DFT results

1. ordered Ga0.75Al0.25As0.25Sb0.75 [Cm, No. 8]: MACE-MPA-0 (machine-learned potential) formation energy from the elements -0.20 eV/atom
2. Cd2HgBe2S5 [R3m, No. 160]: TPSS (remark: doubtful: it includes the strain energy of another functional's geometry) formation energy from the elements -0.55 eV/atom
3. copper indium ditelluride [R3m, No. 160]: GGA-PBEsol formation energy from the elements -0.18 eV/atom; vs observed: CuInTe2 (I-42d): formation enthalpy = -0.2775 eV/atom
4. TiNbPt6 [P4/mmm, No. 123]: OFR2 formation energy from the elements -0.72 eV/atom